DFT results

Calculations on hexagonal hafnium vanadium sulfide HfV4S8 in P63/mmc with r2SCAN yield a cohesive energy with spin-orbit coupling of 4.95 eV/atom.
With r2SCAN, we obtain for orthorhombic copper platinum iridium sulfide CuPtIrS4 in Imma a cohesive energy with spin-orbit coupling of 4.39 eV/atom.